ordered SnS0.25Se0.75 (R-3m), [1-100] axis strained by -3.6%, remaining dimensions unchanged
functional: DFT-r2SCAN
remark: without LO-TO splitting
highest zone-center phonon frequency: 212 cm⁻¹

Rb2CsTeH (P4/mmm)
functional: DFT (LDA)
calculated band gap: 2.0 eV

Ta2V (P4/nmm)
functional: HSEsol
volume: 16 Å³ per atom

PtCu2Al4 (Cmmm)
functional: sX-LDA
calculated band gap: 0.0 eV